Relaxed structures from a DFT study of interstitial O near the interface of orthorhombic HfO2(100) on amorphous SiO2

They can include metastable forms and reference structures, such as a clean host or a free molecule. Learned potentials proposed many of the starting structures, and made any amorphous part.

A periodic cell (Hf50O175Si37), relaxed in r2SCAN:
262
Lattice="11.2608 0 0 0.0512 11.2991 0 0 0 25.829" pbc="T T T"
O 9.651 7.967 0.011
O 11.176 10.217 0.03
O 6.722 1.065 0.126
O 2.866 6.001 0.164
O 4.921 7.64 0.211
O 9.28 1.891 0.285
O 0.34 6.744 0.33
O 7.234 8.816 0.268
O 4.851 4.116 0.446
O 2.469 10.912 0.367
Hf 2.431 1.834 0.92
Hf 1.09 4.936 0.947
Hf 9.087 4.099 0.957
Hf 3.553 9.284 1.089
Hf 11.274 8.566 1.177
Hf 6.827 10.677 1.238
Hf 4.625 5.87 1.272
Hf 10.444 0.6 1.428
Hf 5.897 2.772 1.364
Hf 8.213 7.366 1.411
O 8.776 10.677 1.74
O 4.246 1.558 1.767
O 10.883 3.661 1.84
O 6.561 6.162 1.879
O 1.87 8.397 1.902
O 0.981 1.071 2.441
O 7.703 3.295 2.426
O 2.048 3.38 2.427
O 5.358 10.024 2.397
O 8.88 5.572 2.58
O 9.927 7.879 2.553
O 6.491 0.993 2.716
O 3.272 5.546 2.68
O 4.178 7.864 2.652
O 11.025 10.174 2.667
O 0.758 6.075 2.956
O 7.516 8.586 3.014
O 3.051 10.638 3.007
O 9.795 1.591 3.116
O 5.33 3.932 3.064
Hf 4.627 0.479 3.591
Hf 0.301 2.816 3.604
Hf 7.06 5.069 3.647
Hf 2.448 7.269 3.617
Hf 9.275 9.633 3.71
Hf 7.947 1.784 4.016
Hf 3.456 4.03 4.02
Hf 10.3 6.256 4.017
Hf 5.667 8.528 3.965
Hf 1.295 10.812 3.968
O 3.515 1.927 4.453
O 10.328 4.193 4.51
O 5.836 6.463 4.504
O 1.283 8.721 4.505
O 8.092 11.023 4.522
O 0.548 1.257 5.009
O 5.081 10.289 5.016
O 7.303 3.533 5.058
O 2.772 5.78 5.132
O 9.566 8.051 5.054
O 1.707 3.508 5.215
O 8.46 5.782 5.212
O 10.71 10.311 5.24
O 6.184 1.271 5.311
O 3.962 8.021 5.254
O 4.681 4.216 5.74
O 0.203 6.476 5.738
O 6.947 8.757 5.7
O 2.498 11.005 5.715
O 9.158 1.99 5.752
Hf 2.34 1.762 6.263
Hf 9.11 4.043 6.277
Hf 4.589 6.296 6.282
Hf 0.12 8.572 6.257
Hf 6.856 10.824 6.272
Hf 10.361 0.601 6.587
Hf 8.121 7.373 6.599
Hf 3.682 9.605 6.614
Hf 5.87 2.842 6.661
Hf 1.399 5.084 6.662
O 10.944 3.91 7.145
O 1.968 8.473 7.133
O 4.151 1.696 7.192
O 6.418 6.189 7.174
O 8.673 10.752 7.154
O 0.873 1.098 7.569
O 9.908 7.894 7.632
O 7.649 3.392 7.697
O 3.19 5.603 7.714
O 5.439 10.164 7.66
O 8.798 5.625 7.82
O 11.037 10.138 7.784
O 6.533 1.118 7.948
O 2.04 3.34 7.919
O 4.342 7.877 7.864
O 9.784 1.696 8.405
O 5.277 3.927 8.441
O 0.816 6.179 8.371
O 7.542 8.48 8.355
O 3.113 10.741 8.367
Hf 4.764 0.593 8.944
Hf 0.234 2.842 8.917
Hf 6.992 5.159 8.906
Hf 2.562 7.365 8.887
Hf 9.232 9.669 8.854
Hf 1.257 10.755 9.117
Hf 10.218 6.378 9.174
Hf 7.95 1.866 9.31
Hf 5.721 8.622 9.339
Hf 3.454 3.997 9.355
O 1.237 8.691 9.623
O 10.313 4.294 9.779
O 8.259 11.161 9.931
O 3.573 1.924 9.987
O 5.875 6.537 9.961
O 0.676 1.198 10.071
O 9.625 8.124 10.223
O 7.322 3.641 10.347
O 2.807 5.788 10.31
O 10.711 10.319 10.316
O 5.152 10.379 10.268
O 8.418 5.933 10.377
O 3.897 8.095 10.459
O 6.191 1.393 10.599
O 1.639 3.511 10.607
O 0.043 6.505 11.017
O 7.019 8.88 10.987
O 9.166 2.139 11.102
O 4.698 4.26 11.078
O 2.26 10.775 11.063
Hf 9.065 4.192 11.419
Hf 0.205 8.615 11.412
Hf 2.2 1.505 11.486
Hf 4.497 6.318 11.525
Hf 10 0.363 11.645
Hf 6.756 10.884 11.662
Hf 1.28 5.236 11.868
Hf 8.313 7.546 11.86
Hf 5.886 2.937 12.075
O 1.889 8.161 12.249
Hf 3.408 9.459 12.256
O 10.848 3.95 12.475
O 0.32 1.436 12.572
O 8.497 10.973 12.559
O 8.739 5.735 12.84
O 3.518 0.884 12.89
O 3.06 5.757 12.887
O 4.71 7.82 12.887
O 9.949 8.122 12.882
O 11.038 10.253 12.892
O 6.134 1.195 13.129
O 7.501 3.673 13.072
O 5.249 10.295 13.072
O 1.906 3.225 13.243
O 6.138 5.871 13.344
Si 0.291 2.822 13.381
O 7.328 8.062 13.496
O 4.524 3.278 13.578
Si 4.825 0.44 13.768
Si 7.552 5.161 13.8
O 0.827 5.795 13.782
Si 10.386 9.249 14.005
Si 5.878 7.625 14.07
O 2.763 9.804 14.12
Si 3.157 3.415 14.388
Si 2.302 6.047 14.363
O 10.929 2.612 14.805
O 0.382 8.68 14.817
O 9.233 9.634 15.072
O 2.873 4.78 15.2
O 2.585 7.381 15.188
Si 1.964 8.882 15.163
O 8.077 5.248 15.322
O 5.423 8.613 15.339
O 4.755 0.614 15.386
O 2.786 2.222 15.433
O 5.669 7.084 15.611
O 0.351 0.288 15.977
Si 10.954 1.742 16.17
Si 4.037 1.736 16.339
O 9.388 7.36 16.312
O 4.919 3.111 16.479
Si 9.068 5.795 16.519
O 9.4 1.525 16.569
Si 9.169 8.953 16.566
O 10.402 4.874 16.709
O 1.86 9.53 16.665
Si 0.593 10.428 17.122
O 7.373 3.089 17.175
O 0.431 2.68 17.265
O 7.774 9.203 17.39
O 10.456 9.598 17.351
Si 5.917 3.583 17.66
Si 8.538 2.168 17.777
O 3.642 1.301 17.853
Si 10.826 3.88 17.945
O 8.436 5.611 17.978
O 5.923 5.15 18.072
O 0.927 11.236 18.49
O 7.866 0.983 18.633
O 9.547 3.121 18.626
Si 6.992 8.948 18.819
Si 7.157 5.836 18.902
O 5.494 2.747 18.977
O 0.415 4.585 19.096
O 7.15 7.401 19.207
O 5.387 9.142 19.152
Si 4.221 1.812 19.299
O 1.251 6.997 19.66
Si 8.34 0.11 19.906
O 9.93 0.052 19.891
O 7.744 9.937 19.867
Si 0.261 10.968 19.937
O 4.747 0.554 20.139
Si 1.043 5.502 20.241
O 0.418 9.399 20.188
O 3.229 2.611 20.322
O 7.345 5.086 20.318
O 3.013 8.844 20.402
Si 1.499 8.296 20.593
Si 4.629 8.844 20.574
O 2.485 5.015 20.745
O 0.888 0.522 21.116
O 4.965 4.392 21.114
O 7.92 0.888 21.237
Si 3.463 3.892 21.323
O 5.098 7.464 21.297
Si 6.475 4.632 21.596
O 0.121 5.56 21.582
Si 4.662 0.2 21.72
O 5.032 9.929 21.719
O 1.096 7.925 22.122
O 7.129 3.28 22.167
O 3.207 0.475 22.301
Si 7.189 1.695 22.391
Si 1.637 0.687 22.52
O 5.707 1.08 22.583
O 6.414 5.771 22.752
Si 0.435 6.596 22.797
Si 5.401 7.035 22.833
O 3.29 3.694 22.935
O 1.336 2.147 23.149
O 4.035 6.702 23.616
O 1.226 10.884 23.631
O 8.084 1.478 23.731
O 10.341 6.74 23.662
O 6.146 8.202 23.71
O 1.581 6.153 23.841
Si 2.489 2.861 24.081
Si 2.777 6.936 24.638
O 3.318 1.755 24.903
Si 7.91 1.927 25.244
O 2.599 8.46 25.157
Si 5.864 8.664 25.214
Si 1.159 11.057 25.22
Si 10.144 6.415 25.25
O 1.876 3.575 25.464
O 10.637 4.762 25.503
O 7.414 3.419 25.633
O 5.2 10.091 25.605
O 0.604 1.225 25.752
O 8.602 5.871 25.808

A periodic cell (Hf50O175Si37, charge -1, net moment 1 μB), relaxed in r2SCAN:
262
Lattice="11.2608 0 0 0.0512 11.2991 0 0 0 25.829" pbc="T T T"
O 9.641 7.989 0.008
O 11.163 10.229 0.023
O 6.708 1.087 0.128
O 2.866 6.026 0.16
O 4.923 7.652 0.215
O 9.275 1.92 0.3
O 0.34 6.777 0.321
O 7.231 8.852 0.266
O 4.852 4.153 0.407
O 2.448 10.931 0.39
Hf 2.399 1.851 0.953
Hf 9.076 4.127 0.955
Hf 1.088 4.976 0.975
Hf 3.545 9.314 1.109
Hf 11.256 8.588 1.188
Hf 5.872 2.804 1.346
Hf 4.615 5.882 1.289
Hf 6.809 10.702 1.253
Hf 10.428 0.62 1.433
Hf 8.196 7.391 1.406
O 8.76 10.71 1.734
O 4.224 1.601 1.773
O 10.87 3.691 1.835
O 6.556 6.189 1.859
O 1.855 8.425 1.892
O 0.958 1.091 2.44
O 7.672 3.324 2.404
O 2.018 3.396 2.436
O 5.326 10.051 2.395
O 8.863 5.595 2.566
O 4.155 7.878 2.643
O 9.9 7.906 2.551
O 6.464 1.019 2.705
O 3.208 5.566 2.652
O 11.002 10.198 2.663
O 0.724 6.107 2.936
O 5.29 4.001 3.018
O 7.487 8.627 2.991
O 3.029 10.668 3.007
O 9.772 1.624 3.1
Hf 4.606 0.517 3.604
Hf 0.269 2.843 3.614
Hf 7.038 5.103 3.639
Hf 2.426 7.299 3.621
Hf 9.25 9.659 3.712
Hf 7.922 1.815 4.004
Hf 3.423 4.062 4.018
Hf 10.275 6.282 4.019
Hf 5.641 8.559 3.964
Hf 1.272 10.836 3.975
O 3.491 1.964 4.448
O 10.305 4.222 4.497
O 5.802 6.497 4.462
O 1.253 8.748 4.493
O 8.065 11.054 4.507
O 0.514 1.284 5
O 7.267 3.559 5.026
O 9.53 8.075 5.042
O 5.049 10.32 5.012
O 2.74 5.806 5.11
O 1.679 3.535 5.218
O 8.44 5.802 5.191
O 3.923 8.056 5.234
O 10.683 10.329 5.23
O 6.146 1.297 5.282
O 9.131 2.021 5.713
O 4.653 4.249 5.713
O 0.185 6.507 5.718
O 6.917 8.788 5.673
O 2.47 11.046 5.703
Hf 2.304 1.798 6.28
Hf 9.075 4.069 6.277
Hf 4.554 6.33 6.274
Hf 0.081 8.599 6.261
Hf 6.828 10.861 6.266
Hf 10.328 0.632 6.582
Hf 5.832 2.871 6.645
Hf 8.085 7.397 6.587
Hf 3.651 9.65 6.612
Hf 1.372 5.109 6.673
O 10.91 3.953 7.133
O 6.398 6.192 7.087
O 1.922 8.543 7.13
O 8.642 10.773 7.137
O 4.115 1.726 7.186
O 0.848 1.11 7.554
O 9.872 7.923 7.616
O 5.413 10.201 7.65
O 7.607 3.422 7.655
O 3.161 5.642 7.685
O 8.753 5.66 7.815
O 4.279 7.939 7.821
O 10.993 10.166 7.786
O 6.511 1.141 7.91
O 1.987 3.377 7.952
O 9.749 1.742 8.305
O 0.78 6.256 8.328
O 7.503 8.512 8.302
O 5.237 3.922 8.414
O 3.093 10.778 8.367
Hf 0.153 2.863 8.931
Hf 6.924 5.196 8.898
Hf 2.522 7.399 8.87
Hf 9.188 9.698 8.855
Hf 4.762 0.647 8.962
Hf 1.236 10.765 9.114
Hf 10.185 6.408 9.164
Hf 7.912 1.922 9.3
Hf 5.681 8.677 9.284
Hf 3.45 4.004 9.403
O 1.198 8.703 9.636
O 5.693 6.587 9.687
O 10.349 4.389 9.76
O 8.281 11.214 9.929
O 0.685 1.22 10.05
O 3.553 1.942 10.02
O 9.564 8.144 10.22
O 7.327 3.695 10.289
O 2.725 5.809 10.254
O 10.682 10.34 10.318
O 5.116 10.434 10.26
O 8.376 5.964 10.377
O 3.859 8.175 10.49
O 6.221 1.426 10.583
O 1.632 3.518 10.657
O 9.365 2.213 10.832
O 7.019 8.94 10.867
O 11.268 6.545 11.015
O 4.722 4.339 11.065
O 2.193 10.79 11.068
Hf 9.037 4.244 11.443
Hf 4.444 6.411 11.444
Hf 0.132 8.64 11.418
Hf 2.15 1.536 11.495
Hf 9.927 0.416 11.604
Hf 6.696 10.921 11.669
Hf 1.238 5.256 11.841
Hf 8.202 7.532 11.804
Hf 5.982 3.073 12.249
O 6.327 6.482 12.212
O 1.814 8.23 12.299
Hf 3.304 9.548 12.342
O 10.822 4.009 12.471
O 0.229 1.463 12.573
O 8.419 11.156 12.567
O 8.031 2.96 12.678
O 3.028 5.792 12.837
O 9.87 8.075 12.889
O 10.915 10.245 12.897
O 3.341 0.748 12.954
O 8.561 5.681 12.995
O 5.988 1.228 13.093
O 4.536 7.837 13.135
O 5.183 10.316 13.105
O 1.814 3.222 13.281
Si 0.203 2.853 13.376
O 7.26 8.505 13.377
O 4.333 3.182 13.48
Si 6.061 7.478 13.548
Si 4.722 0.468 13.772
O 0.808 5.827 13.771
O 6.695 4.076 13.908
Si 10.296 9.211 13.996
O 2.693 9.818 14.234
Si 7.614 5.339 14.305
Si 2.288 6.081 14.321
Si 3.068 3.422 14.385
O 10.911 2.677 14.838
O 6.493 6.479 14.766
O 0.296 8.675 14.841
O 9.167 9.575 15.106
O 2.883 4.824 15.162
O 2.532 7.38 15.229
Si 1.865 8.863 15.208
O 4.714 0.66 15.4
O 2.771 2.295 15.519
O 8.599 5.15 15.571
O 0.41 0.311 15.946
Si 11.008 1.762 16.16
Si 4.056 1.809 16.366
O 4.99 3.15 16.518
O 9.472 1.51 16.602
O 9.534 7.421 16.57
Si 9.177 8.999 16.632
O 1.771 9.482 16.73
Si 9.393 5.835 16.791
O 10.778 5.031 17.046
Si 0.577 10.492 17.136
O 7.461 3.079 17.243
O 0.529 2.64 17.272
O 7.737 9.207 17.41
O 10.39 9.772 17.397
Si 6.009 3.595 17.692
Si 8.638 2.16 17.815
O 3.679 1.371 17.89
Si 11.027 3.807 18.092
O 6.1 5.171 18.096
O 8.664 5.59 18.202
O 0.869 0.025 18.489
O 7.968 0.966 18.661
O 9.674 3.085 18.665
Si 7.03 8.938 18.871
O 5.548 2.793 19.02
Si 7.307 5.822 19
O 5.418 9.096 19.168
Si 4.263 1.87 19.335
O 0.647 4.301 19.33
O 7.243 7.398 19.255
O 1.229 6.893 19.663
O 7.765 9.941 19.91
Si 0.317 10.955 19.941
Si 8.395 0.102 19.952
O 10.028 11.291 20.016
O 0.512 9.371 20.055
O 4.769 0.588 20.156
Si 1.129 5.427 20.349
O 3.28 2.673 20.368
O 7.423 5.093 20.43
O 3.046 8.717 20.387
Si 1.508 8.228 20.545
Si 4.652 8.795 20.588
O 2.603 5.11 20.899
O 0.972 0.473 21.123
O 5.048 4.385 21.187
O 7.951 0.916 21.25
O 5.175 7.444 21.32
Si 3.54 3.92 21.409
O 0.157 5.511 21.647
Si 4.687 0.198 21.728
Si 6.543 4.635 21.696
O 5.016 9.919 21.703
O 1.039 7.934 22.072
O 3.251 0.489 22.338
O 7.178 3.274 22.265
Si 7.226 1.681 22.433
Si 1.679 0.694 22.543
O 5.748 1.05 22.599
O 6.46 5.781 22.84
Si 0.431 6.613 22.812
Si 5.436 7.04 22.874
O 3.356 3.692 23.009
O 1.372 2.167 23.139
O 4.05 6.717 23.618
O 1.243 10.9 23.645
O 10.334 6.766 23.662
O 6.152 8.238 23.722
O 8.117 1.429 23.764
O 1.595 6.212 23.84
Si 2.501 2.867 24.121
Si 2.796 6.971 24.648
O 3.305 1.746 24.937
O 2.623 8.497 25.147
Si 5.855 8.691 25.23
Si 1.15 11.074 25.234
Si 7.911 1.936 25.259
Si 10.139 6.44 25.255
O 1.873 3.591 25.485
O 10.637 4.794 25.506
O 7.413 3.435 25.605
O 5.186 10.116 25.612
O 0.586 1.243 25.747
O 8.593 5.895 25.795

A periodic cell (Hf50O175Si37, charge +2), relaxed in r2SCAN:
262
Lattice="11.2608 0 0 0.0512 11.2991 0 0 0 25.829" pbc="T T T"
O 11.157 10.239 0.017
O 6.708 1.083 0.125
O 2.856 6.018 0.153
O 4.918 7.655 0.193
O 9.268 1.91 0.301
O 0.325 6.756 0.318
O 7.226 8.835 0.265
O 4.838 4.127 0.444
O 2.451 10.92 0.366
Hf 2.423 1.843 0.911
Hf 9.078 4.111 0.939
Hf 1.079 4.948 0.916
Hf 3.538 9.282 1.042
Hf 4.615 5.887 1.249
Hf 11.257 8.581 1.153
Hf 6.809 10.691 1.225
Hf 10.436 0.613 1.414
Hf 5.89 2.784 1.351
Hf 8.201 7.378 1.391
O 8.759 10.69 1.743
O 4.234 1.577 1.777
O 10.873 3.681 1.835
O 6.547 6.174 1.874
O 1.855 8.414 1.887
O 0.963 1.088 2.439
O 7.691 3.316 2.423
O 2.039 3.392 2.433
O 5.349 10.05 2.401
O 9.911 7.898 2.537
O 8.868 5.585 2.573
O 4.169 7.883 2.628
O 6.486 1.012 2.713
O 3.269 5.565 2.67
O 11.014 10.186 2.652
O 0.746 6.093 2.949
O 7.499 8.594 3.014
O 3.038 10.661 3.022
O 9.783 1.604 3.119
O 5.319 3.938 3.071
Hf 4.614 0.501 3.575
Hf 0.287 2.831 3.584
Hf 7.042 5.084 3.625
Hf 2.432 7.289 3.582
Hf 9.25 9.656 3.677
Hf 5.645 8.55 3.942
Hf 1.278 10.828 3.946
Hf 7.934 1.805 3.997
Hf 3.442 4.042 3.996
Hf 10.284 6.275 3.987
O 3.503 1.937 4.473
O 10.317 4.211 4.511
O 5.821 6.483 4.503
O 1.259 8.734 4.489
O 8.07 11.041 4.527
O 0.535 1.273 5.01
O 9.546 8.069 5.038
O 5.062 10.312 5.031
O 7.29 3.551 5.06
O 2.756 5.796 5.115
O 1.692 3.519 5.219
O 8.44 5.801 5.202
O 3.935 8.047 5.231
O 10.68 10.333 5.218
O 6.156 1.295 5.307
O 4.659 4.229 5.745
O 0.18 6.49 5.732
O 6.918 8.779 5.705
O 2.469 11.017 5.73
O 9.136 2.011 5.76
Hf 2.326 1.771 6.244
Hf 9.098 4.066 6.246
Hf 4.569 6.315 6.244
Hf 0.092 8.588 6.21
Hf 6.838 10.847 6.249
Hf 10.351 0.619 6.55
Hf 5.854 2.863 6.64
Hf 1.381 5.096 6.623
Hf 8.094 7.388 6.566
Hf 3.674 9.624 6.588
O 1.949 8.5 7.105
O 4.125 1.725 7.237
O 10.925 3.925 7.152
O 6.392 6.201 7.178
O 8.652 10.783 7.151
O 0.85 1.118 7.572
O 9.877 7.916 7.616
O 7.629 3.423 7.704
O 3.167 5.617 7.697
O 5.425 10.193 7.705
O 11.016 10.151 7.747
O 8.779 5.641 7.814
O 4.335 7.895 7.826
O 6.52 1.139 7.93
O 2.025 3.353 7.936
O 0.792 6.189 8.348
O 7.512 8.495 8.348
O 9.779 1.704 8.419
O 3.098 10.756 8.388
O 5.261 3.953 8.462
Hf 2.512 7.398 8.805
Hf 9.214 9.675 8.794
Hf 4.747 0.609 8.935
Hf 0.213 2.861 8.901
Hf 6.965 5.195 8.887
Hf 10.209 6.383 9.134
Hf 1.219 10.783 9.07
Hf 7.936 1.925 9.254
Hf 3.429 4.007 9.326
Hf 5.677 8.667 9.31
O 1.18 8.707 9.581
O 10.296 4.299 9.802
O 8.218 11.19 9.909
O 5.881 6.603 9.992
O 0.697 1.233 10.084
O 3.598 1.944 10.073
O 9.619 8.136 10.192
O 2.749 5.802 10.268
O 10.665 10.356 10.277
O 7.301 3.677 10.363
O 8.425 5.944 10.362
O 3.818 8.134 10.36
O 5.086 10.404 10.386
O 6.199 1.433 10.519
O 1.64 3.515 10.64
O 7.039 8.936 10.941
O 11.285 6.514 11.014
O 2.141 10.779 11.046
O 9.121 2.152 11.114
O 4.722 4.351 11.093
Hf 9.036 4.203 11.418
Hf 4.371 6.39 11.404
Hf 0.17 8.646 11.362
Hf 2.19 1.498 11.496
Hf 6.877 10.941 11.506
Hf 10.015 0.39 11.639
Hf 8.323 7.557 11.759
Hf 1.245 5.235 11.852
Hf 5.861 2.926 11.998
O 1.873 8.213 12.205
Hf 3.301 9.542 12.209
O 10.804 3.953 12.504
O 0.298 1.43 12.584
O 8.522 10.986 12.56
O 4.736 7.938 12.721
O 3.585 0.457 12.848
O 8.534 5.761 12.839
O 9.932 8.093 12.846
O 3.06 5.8 12.866
O 11.026 10.226 12.869
O 6.077 1.071 12.992
O 7.387 3.678 13.146
O 1.889 3.146 13.245
Si 0.256 2.816 13.398
O 7.317 8.135 13.387
O 4.435 3.074 13.464
O 5.523 10.088 13.599
Si 4.891 0.353 13.849
O 0.841 5.735 13.789
Si 5.836 8.468 13.789
O 6.057 5.759 13.901
Si 7.609 5.087 13.989
Si 10.381 9.208 13.983
O 2.849 9.664 14.168
Si 3.14 3.329 14.369
Si 2.318 5.994 14.36
O 10.925 2.608 14.83
O 0.388 8.628 14.772
O 2.928 4.716 15.147
O 5.381 6.314 15.076
O 9.229 9.564 15.063
O 2.571 7.299 15.24
Si 1.95 8.803 15.184
O 5.629 7.737 15.275
O 4.837 0.655 15.433
O 2.819 2.164 15.445
O 8.281 5.168 15.424
O 0.378 0.253 15.945
Si 10.979 1.702 16.18
Si 4.081 1.77 16.385
O 9.457 7.339 16.375
O 4.956 3.151 16.486
O 9.428 1.482 16.58
Si 9.232 5.77 16.639
Si 9.198 8.932 16.587
O 1.85 9.475 16.665
O 10.575 4.882 16.808
Si 0.613 10.419 17.122
O 7.416 3.067 17.182
O 0.49 2.612 17.27
O 10.466 9.613 17.348
O 7.776 9.174 17.373
Si 5.976 3.594 17.677
Si 8.579 2.141 17.792
O 3.682 1.329 17.883
Si 10.93 3.809 18.005
O 6.035 5.169 18.065
O 8.564 5.57 18.072
O 0.961 11.241 18.469
O 7.892 0.968 18.646
O 9.609 3.08 18.629
Si 7.043 8.929 18.845
O 5.528 2.776 18.989
Si 7.256 5.816 18.959
O 5.432 9.099 19.144
O 0.534 4.45 19.174
O 7.246 7.387 19.224
Si 4.26 1.839 19.338
O 1.237 6.948 19.642
O 9.975 0.046 19.883
Si 8.386 0.104 19.921
O 7.796 9.927 19.87
Si 0.306 10.958 19.926
O 0.465 9.382 20.133
O 4.79 0.57 20.152
O 3.262 2.636 20.347
Si 1.086 5.465 20.276
O 7.399 5.066 20.37
O 3.041 8.772 20.361
Si 1.514 8.257 20.559
Si 4.651 8.803 20.562
O 2.543 5.059 20.809
O 0.944 0.505 21.098
O 5.013 4.39 21.13
O 7.97 0.884 21.247
O 5.144 7.435 21.288
Si 3.509 3.912 21.358
Si 6.514 4.618 21.643
O 0.133 5.529 21.592
Si 4.692 0.179 21.727
O 5.033 9.903 21.695
O 1.097 7.911 22.091
O 7.147 3.256 22.21
O 3.243 0.467 22.315
Si 7.223 1.667 22.408
Si 1.671 0.686 22.512
O 5.753 1.027 22.599
O 6.439 5.762 22.792
Si 0.433 6.593 22.784
Si 5.423 7.026 22.835
O 3.342 3.703 22.967
O 1.374 2.153 23.131
O 4.041 6.71 23.604
O 10.336 6.75 23.645
O 1.232 10.895 23.623
O 8.115 1.45 23.749
O 6.156 8.21 23.7
O 1.576 6.16 23.837
Si 2.511 2.865 24.081
Si 2.778 6.942 24.616
O 3.326 1.758 24.917
O 2.598 8.469 25.139
Si 7.907 1.934 25.244
Si 10.132 6.428 25.23
Si 5.864 8.678 25.197
Si 1.147 11.074 25.207
O 1.878 3.579 25.459
O 10.626 4.771 25.488
O 7.407 3.428 25.623
O 5.194 10.104 25.595
O 0.595 1.242 25.747
O 8.591 5.884 25.798
O 9.637 7.979 25.822
